With DFT (LDA), we obtain for Fe<sub>2</sub>CoGe [P4/mmm, no. 123] (remark: doubtful: it includes the strain energy of another functional's geometry) a ΔE<sub>mix</sub> vs. Pm-3m Fe<sub>3</sub>Ge and Pm-3m Co<sub>3</sub>Ge of -13.71 meV per atom. With DFT (LDA), we obtain for FeCo2Ge [P4/mmm] (remark: doubtful: it includes the strain energy of another functional's geometry) a ΔE<sub>mix</sub> vs. Pm-3m Fe<sub>3</sub>Ge and Pm-3m Co<sub>3</sub>Ge of -36.15 meV per atom.